[r2SCAN+U+rVV10] RbMnTiO4 (C2/m, no. 12): energy of formation = -2.58 eV/atom
[r2SCAN+rVV10] HgAu2S2 (P212121, no. 19): energy of formation = -0.14 eV/atom
[DFT (r2SCAN)] AlB3O6 (P63mc): energy of formation = -2.69 eV/atom
[DFT (PBE)] TiIrAl (P63/mmc, no. 194): energy of formation = -0.79 eV/atom
[DFT (r2SCAN)] Rb2CrTe2 (Ibam, no. 72): energy of formation = -0.90 eV/atom
[r2SCAN+U] BaCaMn2O6 (P31c): energy of formation = -2.48 eV/atom
[DFT (r2SCAN)] CuSiO3 (Pmma): energy of formation = -2.06 eV/atom
[DFT (r2SCAN)] HfCo3 (Pm-3m, no. 221): energy of formation = -0.08 eV/atom
[DFT (r2SCAN)] Cs3Ag3Sb2 (R-3m, no. 166): energy of formation = -0.43 eV/atom
[r2SCAN+rVV10] KAs2BrCl6 (Cmc21): energy of formation = -1.10 eV/atom
[hybrid DFT (HSE06)] calcium magnesium disilicate diopside: energy of formation = -3.04 eV/atom; vs expt.: formation enthalpy = -3206.2 kJ/mol (diopside, 298 K)
[DFT (PBE)] LuTaO4 (P2/c): energy of formation = -3.21 eV/atom
[r2SCAN+rVV10] TlCaIBr2 (Pnma, no. 62): energy of formation = -1.64 eV/atom
[r2SCAN+U+rVV10] Rb3Fe2Br2Cl7 (C2/m): energy of formation = -1.55 eV/atom
[DFT (r2SCAN)] Hf3Ni20Si6 (Fm-3m, no. 225): energy of formation = -0.50 eV/atom
[DFT (r2SCAN)] Mn3Ge2Te6 (P-31c, no. 163): energy of formation = -0.34 eV/atom
[r2SCAN+rVV10] PtAl2I2 (P-3m1, no. 164): energy of formation = -0.57 eV/atom
[r2SCAN+rVV10] Bi2VTe4 (R-3m, no. 166): energy of formation = -0.33 eV/atom
[DFT (r2SCAN)] RbMn3CrS4 (P2, no. 3): energy of formation = -1.09 eV/atom
[DFT (r2SCAN)] LaMo2Al4 (I4/mmm, no. 139): energy of formation = -0.32 eV/atom
[r2SCAN+rVV10] TlC19F5 (P1, no. 1), no spin: energy of formation = -0.53 eV/atom
[DFT (r2SCAN)] MgGe(BO3)2 (P-31c): energy of formation = -2.46 eV/atom
[HSE06+D3] Li2Hg2S3 (I213, no. 199): energy of formation = -0.67 eV/atom
[DFT (r2SCAN)] Sr2ScPaO6 (Fm-3m), no spin: energy of formation = -3.56 eV/atom